| compound | case | theory | remark | computed energy band gap (counting any defect levels) [eV] |
|---|---|---|---|---|
| boron-doped wurtzite GaN (4.17% of cation sites) | (0001) film, -2% biaxial strain, one Ga46B2N48 SQS | DFT (LDA) | the same calculation in HSE06 missed its lab check | 2.28 |